Calculated properties

Calculations on zinc blende MgSe with DD-r2SCANH with spin-orbit coupling yield a computed band gap Eg of 4.52 eV. When MgSe (F-43m) is measured, the band gap is 4.0 eV (zincblende).